Computed values

[HSE06] Zr3Fe2Ir(110) surface (space group P4/mmm), 9.0 Å thick film (remark: doubtful: it includes the strain energy of another functional's geometry): surface energy γ = 1.55 J m⁻²
[r2SCAN+SOC] La2Ir2Pt2P3 (space group I-4m2), As substituting for P (5-fold site), 1 in 12: average DOS within approximately ±0.4 eV of the Fermi level = 0.363 states/eV per atom